DFT results

Calculations on Ge on Zr's site next to Mg on Zr's site in monoclinic ZrO2 (P21/c) (charge -1, spin 1/2, about C1 symmetry, nucleus: Zr with 7 O at 2.01 to 2.33 Å, 2.16 Å from the atom with the most spin) with PBEsol on HSE06 geometries (remark: this charge is never the stable one; the isotropic part lacks core polarization) yield an axial hyperfine parameter b of ⁹¹Zr (defined by A∥ = a + 2b) of -0.67 MHz.